Simulation summary

MACE-MPA-0 (machine-learned potential) predicts that Ni2 Sc1 Y1 Zn1 [Imm2, No. 44] has a shear modulus (Hill average) of 32.70 GPa, a Young's modulus (Hill average) of 87.55 GPa, a Poisson's ratio (Hill average) of 0.339, a longitudinal speed of sound in a polycrystal of 4.713 km/s, a transverse speed of sound in a polycrystal of 2.327 km/s and an elastic Debye temperature of 300.1 K.

SevenNet-0 (machine-learned potential) predicts that Ba1 Ga2 Mg1 Zn2 [P-3m1, No. 164] has a shear modulus (Hill average) of 12.21 GPa, a Young's modulus (Hill average) of 33.24 GPa, an elastic constant C11 of 65.26 GPa, an elastic constant C12 of 37.16 GPa, an elastic constant C13 of 27.65 GPa and an elastic constant C33 of 50.71 GPa.